First-principles data

| Formula | Space group | Case | Functional | Result | experiment |
|---|---|---|---|---|---|
| 4H hexagonal Ag | - | sheared by +1.5% between the [0001] and [112̄0] axes | SCC-DFTB (tight binding) | computed bandgap 0.00 eV | unstrained Ag (phase not stated): band gap = 0 eV (a metal, no gap) |
| Mn₂SO₄ | P2/c | - | PBE | mean atomic volume 16.5 A^3/atom | - |